Computed values

r2SCAN gives a neutral S vacancy defect (VS) (site 1 of 4) in trigonal ZnCd5S4Se2 (P3m1) (simulation box of 36 atoms) a mean outward displacement of first-shell atoms from the defect site of -0.304 Å and a largest displacement of a host atom of 0.673 Å.
r2SCAN gives a neutral vanadium vacancy defect (Va_V) in tetragonal Co2VMg (P4/mmm) (simulation box of 32 atoms) (remark: doubtful) a mean outward displacement of first-shell atoms from the defect site of 0.010 Å and a largest displacement of a host atom of 0.084 Å.
PBEsol predicts that a neutral Cs vacancy defect (VCs) (9-fold site) in triclinic SnCs3PSe7 (P-1) (simulation box of 24 atoms) has a mean outward displacement of first-shell atoms from the defect site of -0.082 Å and a largest displacement of a host atom of 0.630 Å.
PBEsol gives a neutral Pb-on-Sc antisite in ScRuPb2O6 (P21/c) (40-atom cell) (remark: not the ground state) a mean outward displacement of first-shell atoms from the defect site of 0.115 Å and a largest displacement of a host atom of 0.285 Å.
r2SCAN predicts that neutral Ca on the Mg site (CaMg) in tetragonal La2MgCa (P4mm) (simulation box of 32 atoms) has a mean outward displacement of first-shell atoms from the defect site of 0.072 Å and a largest displacement of a host atom of 0.208 Å.
r2SCAN predicts that a neutral Au vacancy defect (VAu) in hexagonal AuHf4GeN2 (P-6m2) (simulation box of 32 atoms) has a mean outward displacement of first-shell atoms from the defect site of -0.021 Å and a largest displacement of a host atom of 0.044 Å.
r2SCAN predicts that a neutral Ge vacancy defect (VGe) (6-fold site) in monoclinic ZnCdGeO4 (Cm) (simulation box of 28 atoms) has a mean outward displacement of first-shell atoms from the defect site of 0.315 Å and a largest displacement of a host atom of 0.708 Å.
r2SCAN gives neutral Sn on the In site (SnIn) in monoclinic SnGa2In2O8 (C2/m) (simulation box of 39 atoms) a mean outward displacement of first-shell atoms from the defect site of -0.059 Å and a largest displacement of a host atom of 0.074 Å.
PBEsol predicts that neutral As on the P site (AsP) (site 1 of 3) in orthorhombic In7NP3As3 (Imm2) (simulation box of 28 atoms) has a mean outward displacement of first-shell atoms from the defect site of 0.060 Å and a largest displacement of a host atom of 0.063 Å.
r2SCAN gives neutral Co on the Pd site (CoPd) in tetragonal Co2PtPdGe2 (P4mm) (simulation box of 24 atoms) a mean outward displacement of first-shell atoms from the defect site of -0.043 Å and a largest displacement of a host atom of 0.309 Å.
r2SCAN predicts that a neutral Cs vacancy defect (VCs) in cubic CrNaCs2F6 (Fm-3m) (simulation box of 40 atoms) has a mean outward displacement of first-shell atoms from the defect site of 0.032 Å and a largest displacement of a host atom of 0.201 Å.
r2SCAN predicts that a neutral Ta vacancy defect (VTa) in hexagonal NbTa2N3 (P63/mmc) (simulation box of 48 atoms) has a mean outward displacement of first-shell atoms from the defect site of 0.029 Å and a largest displacement of a host atom of 0.187 Å.
r2SCAN predicts that neutral Li on the Rh site (LiRh) in full-Heusler Ga2RhLi (simulation box of 64 atoms) has a mean outward displacement of first-shell atoms from the defect site of 0.024 Å and a largest displacement of a host atom of 0.037 Å.
r2SCAN predicts that a neutral Y vacancy (site 1 of 2) in YScN2 (P-3m1) (48-atom cell) has a mean outward displacement of first-shell atoms from the defect site of 0.150 Å and a largest displacement of a host atom of 0.150 Å.
r2SCAN predicts that a neutral Ru vacancy defect (VRu) in tetragonal Ga2PtRu (P4/mmm) (simulation box of 32 atoms) (remark: doubtful: the result may have an error that comes from the set-up or the analysis) has a mean outward displacement of first-shell atoms from the defect site of -0.040 Å.
PBEsol gives a neutral Ti vacancy (14-fold site) in Ti3MnPd4 (P4/mmm) (32-atom cell) a mean outward displacement of first-shell atoms from the defect site of -0.053 Å and a largest displacement of a host atom of 0.289 Å.
r2SCAN predicts that a neutral Te vacancy defect (VTe) (next to 2 Be and 2 Zn) in monoclinic Zn6BeS4Te3 (Cm) (simulation box of 28 atoms) has a mean outward displacement of first-shell atoms from the defect site of -0.241 Å and a largest displacement of a host atom of 1.342 Å.
r2SCAN predicts that a neutral In vacancy defect (VIn) (site 3 of 3) in monoclinic Ga4In3P6As (Cm) (simulation box of 28 atoms) has a mean outward displacement of first-shell atoms from the defect site of -0.106 Å and a largest displacement of a host atom of 0.279 Å.
HSE06 predicts that a neutral S-on-Se antisite in SrGa2S2Se2 (Cccm) (42-atom cell) has a mean outward displacement of first-shell atoms from the defect site of -0.034 Å and a largest displacement of a host atom of 0.074 Å.
r2SCAN predicts that a neutral Mg vacancy defect (VMg) in orthorhombic CdMgSTe (I212121) (simulation box of 32 atoms) has a mean outward displacement of first-shell atoms from the defect site of -0.126 Å and a largest displacement of a host atom of 0.272 Å.
PBEsol gives a neutral Ge vacancy defect (VGe) in trigonal TaGe2 (P3112) (simulation box of 27 atoms) a mean outward displacement of first-shell atoms from the defect site of -0.040 Å and a largest displacement of a host atom of 0.192 Å.
r2SCAN gives a neutral O vacancy (site 1 of 3) in Mg5Zn3O8 (F222) (32-atom cell) a mean outward displacement of first-shell atoms from the defect site of -0.035 Å and a largest displacement of a host atom of 0.300 Å.
r2SCAN gives a neutral Ir vacancy defect (VIr) in tetragonal Pd3Ir (I4/mmm) (simulation box of 32 atoms) a mean outward displacement of first-shell atoms from the defect site of -0.011 Å and a largest displacement of a host atom of 0.019 Å.
r2SCAN gives a neutral Sn vacancy defect (VSn) (next to 4 Sn) in tetragonal Sn3Ge7 (I-4m2) (simulation box of 30 atoms) a mean outward displacement of first-shell atoms from the defect site of -0.417 Å and a largest displacement of a host atom of 0.512 Å.
r2SCAN predicts that a neutral N vacancy defect (VN) (next to 2 Ti and 4 Zr) in tetragonal Ti2ZrN3 (I4/mmm) (simulation box of 30 atoms) has a mean outward displacement of first-shell atoms from the defect site of 0.027 Å and a largest displacement of a host atom of 0.056 Å.
r2SCAN gives a neutral Ag-on-Al antisite (site 4 of 4) in AgCuAl4 (P3m1) (24-atom cell) a mean outward displacement of first-shell atoms from the defect site of 0.013 Å and a largest displacement of a host atom of 0.036 Å.
r2SCAN gives neutral In on the Sc site (InSc) in orthorhombic InIrSc2O8 (Cmmm) (simulation box of 24 atoms) a mean outward displacement of first-shell atoms from the defect site of 0.036 Å and a largest displacement of a host atom of 0.050 Å.
r2SCAN gives a neutral Cu vacancy defect (VCu) (5-fold site) in monoclinic Cu4Y4K2Se9 (C2/m) (simulation box of 38 atoms) a mean outward displacement of first-shell atoms from the defect site of 0.005 Å and a largest displacement of a host atom of 0.112 Å.
r2SCAN gives a neutral Ca vacancy defect (VCa) in tetragonal Bi2Ca2RbCs (P4mm) (simulation box of 24 atoms) a mean outward displacement of first-shell atoms from the defect site of 0.088 Å and a largest displacement of a host atom of 0.178 Å.
r2SCAN predicts that a neutral N vacancy (site 3 of 3) in Nb4WCr3N4 (Amm2) (24-atom cell) has a mean outward displacement of first-shell atoms from the defect site of -0.006 Å and a largest displacement of a host atom of 0.063 Å.
r2SCAN gives neutral Br on the Pd site (BrPd) in tetragonal PdK5O2Br (P4/mmm) (simulation box of 36 atoms) a mean outward displacement of first-shell atoms from the defect site of 0.041 Å and a largest displacement of a host atom of 0.053 Å.
HSE06 gives a neutral O vacancy defect (VO) (site 3 of 3) in keatite (SiO2) (simulation box of 36 atoms) a mean outward displacement of first-shell atoms from the defect site of -0.327 Å and a largest displacement of a host atom of 0.372 Å.